First-principles data

At the ωB97M-V/SMD//B3LYP-D4 level, neutral Zr–O bond hydrolysis in Zr(OH)F2–OZr(OH)3 (ZrO2 cluster model) in water (hydrolysis in pure water, 3 additional explicit water molecules) (remark: this method missed its lab check; includes the metal's uptake of water; the metal may hold too few waters; forms with a further bridge, which can be much lower, were left out) shows a ΔGRC relative to isolated reactants (T = 25 °C) of -107.5 kJ/mol, a Gibbs free energy of activation for Zr–O bond cleavage at 25 °C relative to the separated reactants of -54.5 kJ/mol and a Gibbs free energy of the product complex relative to the separated reactants at 25 °C of -67.9 kJ/mol.
At the r²SCAN on r²SCAN+rVV10 geometries level, an S atom (in F3S, which has no bond to the surface; bonded to 3 F) of reacted SF4 (split into F3S (with no bond to the surface) and F (on Hf)) on fluorinated (-111) face of monoclinic-phase HfO2 carrying 18.3 fluorine atoms per square nanometer (coverage = 0.76/nm2) (remark: the surface is metastable, as it has a lower form; other products may be lower) shows a Bader atomic charge q(S) in the electronic ground state of 2.75 e.